DFT results

Crystal; Case; Functional; ZPE contribution to E_a (from the adsorbed state) [eV]; ΔZPE (separated reactants → transition state) [eV]; ZPE correction to E_ads (before reaction) [eV]; ΔZPE (separated reactants → separated products) [eV]
Si(100)-(2×1), with one OH and one H on each dimer, and every OH on the same side of the row; reaction O-H* + SiCl4 → O-SiCl3* + HCl (first ligand exchange), 1.18 nm² cell; r²SCAN+rVV10; -0.02; 0.00; 0.02; -0.09